compound, symmetry, theory, reflectance (λ = 450 nm) [%], reflectance (λ = 550 nm) [%], reflectance (λ = 633 nm) [%], reflectance (λ = 650 nm) [%]
AuSn₅Te₄, I4/mmm, r2SCAN+rVV10, 68, 67, 71, 72
Pt₆AlGe, P4/mmm, r2SCAN, 64, 60, 61, 61